First-principles data

Pca2_1 Hf$_{0.5}$Zr$_{0.5}$O$_{2}$ (001) slab in vacuum (6 cation layers), polar axis c, Hf and Zr in alternate planes, at +1.5% biaxial strain, with 1 × (OH⁻ added on the positive face and H⁺ added on the negative face) per 27 Å² cell / r²SCAN+rVV10 (remark: not checked against measurements) / σ$_{xx}$ of the identically strained bulk (x ∥ 5.11 Å in-plane lattice vector, tensile > 0): 6.87 GPa / in-plane normal stress of the equally strained bulk transverse to the 5.11 Å lattice vector (positive in tension): 6.54 GPa / magnitude of the in-plane shear component of the bulk stress tensor at the same strain (x along the 5.11 Å cell vector): 0.04 GPa / longitudinal surface stress along the 5.11 Å edge of the surface cell (negative if compressive): 1.53 N/m / surface stress ⊥ 5.11 Å cell edge (+ tensile, − compressive): -0.57 N/m / magnitude of the surface shear stress along the 5.11 Å cell edge: 2.46 N/m